Calculated properties

[optB86b-vdW] Ir7 Ni1 Ta4 (space group C2/m, monoclinic): density of states N(E) averaged over approximately EF ± 0.4 eV = 0.589 states/eV per atom
[DFT-PBEsol] Ag1 Ga5 S8 (space group F-43m, cubic), fixed Sc5AgS8 cell: density of states N(E) averaged over approximately EF ± 0.4 eV = 0.274 states/eV per atom
[WC] Ba2 Ga4 In1 Mg1 Zn2 (space group C222, orthorhombic): density of states N(E) averaged over approximately EF ± 0.4 eV = 0.381 states/eV per atom, mixing enthalpy with respect to I-4m2 BaMgZnGa2 and I-4m2 BaInZnGa2 = -11.65 meV/atom
[r2SCAN+D3(BJ)-ATM] Nb3Ag2 (space group Fmmm): density of states N(E) averaged over approximately EF ± 0.4 eV = 0.606 states/eV per atom
[rev-vdW-DF2] N2 Ti1 Zr1 (space group C2/m, monoclinic): density of states N(E) averaged over approximately EF ± 0.4 eV = 0.397 states/eV per atom
[DFT-r2SCAN] Ti2Pd (space group Fmmm): density of states N(E) averaged over approximately EF ± 0.4 eV = 0.696 states/eV per atom, highest Γ-point phonon frequency of the simulation cell = 320.3 cm-1
[DFT-PBEsol] L12 TiPt3: density of states N(E) averaged over approximately EF ± 0.4 eV = 0.741 states/eV per atom
[DFT-HSE06] Al1 Fe1 O2 Sc6 (space group Fm-3m, cubic): density of states N(E) averaged over approximately EF ± 0.4 eV = 0.389 states/eV per atom, spin polarization near the Fermi level = -29.56 %, largest single-site spin moment (m_max) = 3.199 Bohr magnetons
[DFT-PBEsol] Au3 Pt1 (space group P4/mmm, tetragonal): density of states N(E) averaged over approximately EF ± 0.4 eV = 0.457 states/eV per atom
[OFR2] Au1 Cu1 Pd4 Sn4 (space group C2/m, monoclinic): density of states N(E) averaged over approximately EF ± 0.4 eV = 0.302 states/eV per atom
[DFT-r2SCAN] Bi2 Sr1 Zn2 (space group C2/m, monoclinic): density of states N(E) averaged over approximately EF ± 0.4 eV = 0.073 states/eV per atom, highest Γ-point phonon frequency of the simulation cell = 155.1 cm-1
[DFT-r2SCAN] Ge3 P4 Si1 Tl4 (space group Cm, monoclinic): density of states N(E) averaged over approximately EF ± 0.4 eV = 0.044 states/eV per atom
[rVV10] Sb4 Se3 (space group R-3m, rhombohedral): density of states N(E) averaged over approximately EF ± 0.4 eV = 0.133 states/eV per atom, VRH shear modulus G = 21.03 GPa, Young's modulus E in the Hill approximation = 53.24 GPa, c11 = 81.28 GPa, c12 = 27.77 GPa, c13 = 25.94 GPa
[DFT-PBEsol] Ag5 Si1 (space group Amm2, orthorhombic): density of states N(E) averaged over approximately EF ± 0.4 eV = 0.326 states/eV per atom
[DFT-PBEsol] TiW2N3 (space group R32): density of states N(E) averaged over approximately EF ± 0.4 eV = 0.323 states/eV per atom
[DFT (LDA)] Pd2 V3 (space group I4/mmm, tetragonal): density of states N(E) averaged over approximately EF ± 0.4 eV = 0.902 states/eV per atom